Calculated properties

Ba2ZnBi2 [Cmc21], (100) surface, 4.9 Å film by HSE → calculated smallest direct gap 1.395 eV
Ga8Al3 [C2/m] by PET-OMAD-S (machine-learned potential) (remark: doubtful: it relaxed to a cell whose proportions differ from the given one's by over 8%) → bulk modulus 61 GPa
BaSn2O3 [Imma], (100) surface, 9.2 Å film by WC (remark: doubtful: it includes the strain energy of another functional's geometry) → surface energy 0.79 J/m2
SiTe2 [P41212] by GGA-PBEsol → formation energy 0.07 eV/atom